First-principles data

r²SCAN gives Cu8Au2Si (C2/m) an absorption cross section per unit volume of a small sphere in water from 400 to 700 nm of 25 μm²/μm³ and an absorption cross section per unit volume of a small sphere in water from 700 to 1350 nm of 2.0 μm²/μm³.
r²SCAN predicts that kröhnkite-type Na2Cd(SO4)2·2H2O has a Vzz at the Na nucleus of -1.10 ×10²¹ V/m², a Na quadrupolar asymmetry parameter ηQ of 0.25, a size of the Na NMR quadrupolar coupling CQ of 2.76 MHz, a highest NQR transition frequency for Na of 1.40 MHz, a Vzz at the Cd nucleus of -5.16 ×10²¹ V/m² and a Cd quadrupolar asymmetry parameter ηQ of 0.49.
r²SCAN gives IrF3 (R-3c) a ⟨q_Bader⟩(Ir) of 1.79 e and a ⟨q_Bader⟩(F) of -0.60 e.
r²SCAN predicts that BaMg5Cu2 (Immm) has a size of the Cu NMR quadrupolar coupling CQ of 4.65 MHz and a highest NQR transition frequency for Cu of 2.36 MHz.
r2SCAN+rVV10 gives SnSbSe3 (P21/m) a C46 of -0.3 GPa.
r²SCAN gives the 155Gd Mössbauer spectrum of Ba2GdMoO6 (C2/m) a Gd Mössbauer isomer shift with respect to a source in SmPd3 of 0.46 mm/s.
r2SCAN+U gives BaV(AsO4)2 (C2/m) a formation energy of -2.14 eV per atom.
r2SCAN shifted to the HSE06 gap gives PbAu2F8 (I422) a direct optical absorption onset E_onset at 1 μm⁻¹ of 4.35 eV, a computed onset energy in excess of the band gap Eg of 0.70 eV, a direct optical absorption onset E_onset at 10 μm⁻¹ of 4.39 eV, a direct absorption coefficient at 589 nm of 0.00 per μm and a photovoltaic efficiency limit of a 0.5 μm film from direct optical transitions of 0.0 %.
r²SCAN predicts that MnPd5Sn3 (P63/mcm) has a Mn 3d orbital occupancy per atom of 5.5, an occupied Mn 3d band center relative to the Fermi level of -3.12 eV, a Pd 4d orbital occupancy per atom of 9.4, an occupied Pd 4d band center relative to the Fermi level of -3.34 eV, a Sn 5s orbital occupancy per atom of 1.4 and an occupied Sn 5s band center relative to the Fermi level of -8.20 eV.
r²SCAN gives MgMo2O7 (P21/c) a m*_DOS (electrons) of 5.8 m_e, an effective DOS Nc (T = 300 K) of 3.5e+20 cm^-3, an energy separation to the next conduction band of 0.00 eV, an effective mass of a hole (m*h) of 17 m_e, a valence band DOS mass of 19 m_e and an effective density of states in the valence band at 300 K of 2.1e+21 cm^-3.
r²SCAN gives ilmenite-type CdGeO3 a CBM effective mass of 0.23 m_e.
r²SCAN gives Ca2CuSi (Amm2) an absorptive part ε2 of the interband dielectric function averaged from 800 to 2500 nm of 16.
r2SCAN+rVV10 gives K3BP2 (C2/c) a formation energy of -0.54 eV per atom.
r²SCAN gives Ti6MnFe (I4/mmm) a log-log slope of magnetic moment versus volume of 4.37 and a modulus of hydrostatic compression of 130 GPa.
r2SCAN+rVV10 predicts that Rb4Sc3UTe8 (R-3m) has a Vzz at the Sc nucleus of -0.47 ×10²¹ V/m², a Sc quadrupolar asymmetry parameter ηQ of 0.20, a size of the Sc NMR quadrupolar coupling CQ of 2.50 MHz and a highest NQR transition frequency for Sc of 0.533 MHz.
r²SCAN predicts that La2NiGe2 (C2/m) has a g(EF) of 0.37 per eV per atom.
r²SCAN predicts that ScNi5Zn7 (Imm2) has an absorption cross section per unit volume of a small sphere in water from 400 to 700 nm of 17 μm²/μm³ and an absorption cross section per unit volume of a small sphere in water from 700 to 1350 nm of 4.5 μm²/μm³.
r2SCAN+rVV10 gives BiGaTe (Pm) a shortest Ga–Te bond length of 2.66 Å and a shortest Bi–Ga bond length of 2.71 Å.
r2SCAN+U shifted to the HSE06 gap predicts that MnSc2TiO6 (R3) has an ordinary refractive index at 589 nm of 2.22 and an index of refraction for c-polarized light (589 nm) of 2.16.
r²SCAN predicts that Ce3YN4 (Cmmm) has an absorption cross section per unit volume of a small sphere in water from 400 to 700 nm of 13 μm²/μm³ and an absorption cross section per unit volume of a small sphere in water from 700 to 1350 nm of 13 μm²/μm³.
r2SCAN+U predicts that V2OF5 (P1) has a bulk-to-shear modulus ratio of 0.72, a longitudinal speed of sound of 4.96 km/s, a shear wave velocity of 3.46 km/s, a mean sound speed of 3.76 km/s, a Debye temperature TD of 483 K and a minimum lattice thermal conductivity of 1.2 W/m-K.
r2SCAN+rVV10 gives Cs3Ca2CdCl9 (P-3m1) a conduction-band effective mass parallel to the ab plane of 0.74 m_e and an electron effective mass along the c axis of 0.81 m_e.
r²SCAN predicts that Ti3Ni4P4 (Pm) has a Ti 3d orbital occupancy per atom of 3.0, an occupied Ti 3d band center relative to the Fermi level of -2.63 eV, a Ni 3d orbital occupancy per atom of 8.8, an occupied Ni 3d band center relative to the Fermi level of -2.73 eV, a P 3p orbital occupancy per atom of 3.9 and an occupied P 3p band center relative to the Fermi level of -4.83 eV.
r2SCAN+U gives MnTiSnO6 (P42nm) a CBM effective mass of 1.20 m_e.